Simulation summary

| Crystal | System | Method | Remark | Shortest bond from adsorbate O to surface Rh [Å] | O-C bond length within the adsorbate [Å] | C-H bond length within the adsorbate [Å] |
|---|---|---|---|---|---|---|
| HCOO adsorbed on Rh(211) precovered with 1.7 hfac per nm² | 1.78 nm² cell, hfac: hexafluoroacetylacetonate | rev-vdW-DF2 | the layer has a lower arrangement that the search missed; the search may have missed a lower arrangement of the layer | 2.05 | 1.27 | 1.10 |